Within PBEsol ΔSCF on r2SCAN+rVV10 geometries, a surface Ta atom (bonded to 10 Ta, and to O of the adsorbate; level with the adsorbate-free surface's top heavy atom; one of 2 alike) beside reacted iPrOH (split into C3H7O (on Ta) and H (on Ta)) on clean Ta(110) (surface concentration Γ = 0.81 nm⁻²) (remark: other products may be lower) is found to have a Ta 4f7/2 binding energy (referenced to the Fermi level, calibrated to one measured line) of 22.02 eV and a tantalum 4f7/2 core-electron binding energy shift (ΔCEBE) from the same level in the substrate of 0.46 eV.